DFT results

formula	space group	case	theory	remark	surface formation energy [J m-2]
Sn2OFBr	Cmme	(110) surface, 5.1 Å film	r²SCAN	-	0.13
NbRu6Al5	Immm	(001) surface, 19.1 Å film	PBEsol	-	2.51
VW	Imma	(001) surface, 4.3 Å film	r²SCAN	-	3.20
Hf<sub>4</sub>GeC<sub>2</sub>Bi	P-6m2	(11-20)-oriented surface, 5.0 Å thick	AM05	doubtful: it includes the strain energy of another functional's geometry	2.13
Y<sub>6</sub>N<sub>5</sub>F	C2/m	(010)-oriented surface, 15.5 Å thick	PBEsol	-	2.71
Ba<sub>4</sub>Sr<sub>4</sub>Ca<sub>5</sub>	I4/m	(100)-oriented surface, 14.8 Å thick	r2SCAN+D3(BJ)	doubtful: it includes the strain energy of another functional's geometry	0.43
BaMgAg	I4/mmm	(100) surface, 9.4 Å film	r2SCAN+SOC	-	0.53
HfZrSi2	P4/mmm	(110) surface, 10.6 Å film	PBEsol	-	1.18
Pt<sub>2</sub>NiCu<sub>3</sub>	I4<sub>1</sub>/amd	(001)-oriented surface, 11.0 Å thick	optPBE-vdW	doubtful: it includes the strain energy of another functional's geometry	1.71
HgGeS	P3m1	(11-20)-oriented surface, 7.1 Å thick	r2SCAN+SOC	doubtful: it includes the strain energy of another functional's geometry	0.20
ZrTa<sub>2</sub>Nb<sub>3</sub>	P4/mmm	(110)-oriented surface, 9.3 Å thick	HSEsol	doubtful: it includes the strain energy of another functional's geometry	2.27
SrCrF<sub>6</sub>	R-3m	(11-20)-oriented surface, 7.1 Å thick	MS0	doubtful: it includes the strain energy of another functional's geometry	0.02
Rh4Pt5Zn	P4/mmm	(110) surface, 7.7 Å film	TM	doubtful: it includes the strain energy of another functional's geometry	2.61
ScRhCoIn	F-43m	(110)-oriented surface, 11.0 Å thick	r2SCAN+rVV10	-	1.99
Ti3MnPd4	P4/mmm	(110) surface, 10.9 Å film	PBEsol	-	1.98
Zr4CoAg	P4/mmm	(110) surface, 4.5 Å film	EAM (force field)	-	1.59